Calculated properties

crystal & case & functional & remark & result \\
\hline
Re(0001) with 8.6 F per nm² on its terrace & etch step *ReF5 + *F → ReF6(g) (the Re is an adatom, and takes F from the terrace), 1.05 nm² cell & RPBE//r²SCAN+rVV10 & not checked against measurements; the open-shell product is less sure & overall barrier (largest rise from any state to a later one, desorption included) 1.38 eV \\
InN(0001)-(2×2) with N_ad atoms on an otherwise H-covered surface & reaction NH2* + H* → NH3(g) (recombinative desorption) at an adatom and the nearest rest atom (N-H and In-NH2), slab model with a 1.30 nm² lateral cell & rev-vdW-DF2//r²SCAN+rVV10 & r2SCAN+rVV10 missed its lab check on barriers; a structure isn't fully relaxed & overall barrier (largest rise from any state to a later one, desorption included) 2.42 eV \\
O diffusion into the Al/Ir-terminated IrAl(110) surface & initial state: most stable surface site, final state: most stable subsurface site down to 2.15 Å, moving atom: the most weakly adsorbed of 5 O per cell (9.8 nm⁻²), others remain adsorbed & r²SCAN+rVV10 on rescaled rev-vdW-DF2 geometries & not checked against measurements; the saddle leads to a state with another adatom moved & overall barrier (without zero-point energy) 2.18 eV \\
inward diffusion of N at the Al-terminated θ-CuAl2(001) surface & the most weakly bound atom of an adsorbed layer of 5.5 N atoms/nm² (4 per cell), with the others left on the surface, from its most stable site up to 2.15 Å deep to that 2.15 to 4.3 Å deep & r²SCAN+rVV10 on rescaled rev-vdW-DF2 geometries & not checked against measurements; a whole plane shifted sideways, so it may depend on the slab's size & overall barrier (without zero-point energy) 0.96 eV \\
hydroxylated rutile SnO2(110), with 4.7 terminal OH and 4.7 bridging OH per nm² & reaction O-H* + SnI4 → O-SnI3* + HI (first ligand exchange), 1.29 nm² cell & r²SCAN+rVV10 & this method missed its lab check on barriers; a higher saddle may lie on the way; includes a rearrangement after desorption; no saddle was found; other bonds change too; sensitive to the slab's thickness & overall barrier (largest rise from any state to a later one, desorption included) 1.13 eV \\
inward hopping of H at the Rh (110) facet & H at 1.6 at./nm², from its strongest binding site on the surface to its strongest within 2.15 Å below it & BEEF-vdW on rescaled rev-vdW-DF2 geometries & - & overall barrier (without zero-point energy) 0.67 eV \\
α-Al$_{2}$O$_{3}$(0001), hydroxylated, 15.3 bridging OH groups/nm² & reaction O-H* + Hf(OtBu)4 → O-Hf(OtBu)3* + tBuOH (first ligand exchange), slab model with a 1.37 nm² lateral cell & RPBE//r²SCAN+rVV10 & r2SCAN+rVV10 missed its lab check on barriers & overall barrier (largest rise from any state to a later one, desorption included) 2.53 eV \\
H-saturated 4H-SiC(0001) & reaction H(g) + H* → H2(g) (abstraction by a radical) at a surface Si atom, slab model with a 0.98 nm² lateral cell & ωB97M-V//r²SCAN+rVV10 with a CCSD(T) cluster correction & r2SCAN+rVV10 missed its lab check on barriers; no saddle was found & overall barrier (largest rise from any state to a later one, desorption included) 0.05 eV \\